Calculations on MnP-type nickel monosilicide in Pnma with r²SCAN+rVV10 yield a shear modulus of 95 GPa and a Young's modulus of 242 GPa. As measured, NiSi (Pnma) has a Young's modulus of 132 GPa (average for polycrystalline thin film).
Calculations on CaPd₂P₂ in I4/mmm with r²SCAN+rVV10 yield a net moment of 0.0 μB per atom.
With DFT (r2SCAN), we obtain for W₇Mo in R-3m a bulk modulus of 315 GPa.
Calculations on a (101) slab of Th₂Hg in I4/mcm with DFT (r2SCAN) yield a work function of 3.3 eV.
Calculations on a (101) slab of Ho₂Ir₂Zn in Immm with DFT (r2SCAN) yield a work function of 3.1 eV.
Calculations on a (112) slab of CeZn₂Al₂ in I4/mmm with RPBE (remark: on (112), next to Al and Ce) yield an energy of CO2's fragments side by side in RPBE of -0.70 eV.
Calculations on the point defect Liᵢ in MgHg₂Se₃ in Imm2 with r²SCAN+rVV10 (remark: may include the filling of a band) yield a binding energy of one added Li atom of 1.03 eV and a voltage for one added Li atom of 1.03 V.
With DFT (PBEsol), we obtain for Zn₈Ti₇SiN₁₆ in P1 a bulk modulus of 174 GPa.
With DFT (r2SCAN), we obtain for La4Rh7Bi6 in Im-3m a net moment of 0.0 μB per atom.
Calculations on CaAl2Si2-type BaCd₂As₂ with hybrid DFT (HSE06) yield an energy of formation of -0.8 eV per atom.
With DFT (r2SCAN), we obtain for zirconium dialuminide in Cmmm a shear modulus of 84 GPa and a Young's modulus of 200 GPa.
Calculations on a (111) slab of Ca₃Pt₂Ga₂ in Pbcm with DFT (r2SCAN) yield a surface energy of 0.9 J/m².
Calculations on YCuOSe in P4/nmm with DFT (PBEsol) yield a shear modulus of 42 GPa and a Young's modulus of 108 GPa.
Calculations on BaAg₂GeS₄ in I-42m with r²SCAN+rVV10 yield a net moment of 0.0 μB per atom.
With DFT (r2SCAN), we obtain for Co₂FeAl in Fm-3m a bulk modulus of 204 GPa.
Calculations on a (010) slab of SrSn₂O₃ in Pcca with r²SCAN+rVV10 yield a semilocal electron affinity of 3.34 eV and a semilocal ionisation energy of 5.61 eV.
With DFT (r2SCAN), we obtain for Be₇ZnSn₈Sb₁₆ in I-4 a volume of 29 Å³ per atom.
Calculations on AgGaTeSe in I2₁2₁2₁ with a fit to the RPA's screening (on r²SCAN's bands) yield an inverse range of the screening of 1.18 Å⁻¹.
Calculations on a (0001) slab of Ru₄Ir₃ in P6₃/m with RPBE (remark: on (0001), next to Ir and Ru) yield a barrier to splitting adsorbed N2 in RPBE of 2.03 eV, a barrier to splitting gaseous N2 in RPBE of 1.76 eV, an energy of N2's fragments side by side in RPBE of 0.86 eV and a transition-state energy for splitting N2 in RPBE of 1.764 eV.
Calculations on a (001) slab of LaRh₅P₂ in Immm with DFT (r2SCAN) yield a work function of 3.1 eV.
With an optimally tuned hybrid (PBE-based, with a spin-orbit correction), we obtain for BaZn(CN₂)₂ in Pbca a calculated excess of the least direct gap over the band gap, by the optimally tuned hybrid of 0.11 eV.
With DFT (r2SCAN), we obtain for a (301) slab of Ta₈Au in I4/mmm a surface energy of 2.6 J/m².
With r²SCAN+rVV10, we obtain for MgZn4O5 in I4/m a shear modulus of 87 GPa and a Young's modulus of 226 GPa.
With DFT (r2SCAN), we obtain for SrAl4O7 in C2/c a density of 3.25 g/cm³, an energy above competing phases of 13 meV/atom and a cohesive energy of 6.32 eV/atom. Experimentally, SrAl4O7 (β, orthorhombic, Cmme) has a density of 4.84 g/cm³ (single crystal, X-ray density, phase prepared at high pressure).
With r²SCAN+rVV10, we obtain for YInTe3 in Ama2 an energy of the cheapest swap of two unlike atoms of 1.11 eV.
With hybrid DFT (HSE06), we obtain for La₂MgSnO₆ in R-3 an energy of formation of -2.9 eV per atom.
Calculations on Sr₂₄MgIr₇O₄₈ in P-1 with DFT (r2SCAN) yield an energy of formation of -2.3 eV per atom.
With DFT (r2SCAN), we obtain for CoCu in R-3m a largest atomic moment of 1.94 μB, a magnetisation of 0.93 T, a size of the spin polarisation at Fermi level of 46 % and a lead of parallel spins over the best other order of 42 meV per magnetic atom.
With r²SCAN+U, we obtain for Ca₄CoO₆ in R-3c a calculated least direct gap of 1.82 eV.
Calculations on In2(CN2)3 in R-3c with DFT (r2SCAN) yield an electrons' distance to the next band at their edge of 1.22 eV, a holes' least distance to the next band, among the states near their edge of 0.00 eV, a hole mass in the lightest direction of 2.23 mₑ, a hole mass in the heaviest direction of 3.32 mₑ, a distance from the holes' edge to the other spin's of 0.00 eV and a holes' distance to the next band at their edge of 0.12 eV.
With DFT (r2SCAN), we obtain for a (11-1) slab of RaNb₂O₆ in P2₁/c a surface energy of 0.8 J/m².
With DFT (r2SCAN), we obtain for LaScPt₂Ge₂ in P-3m1 a volume of 20 Å³ per atom.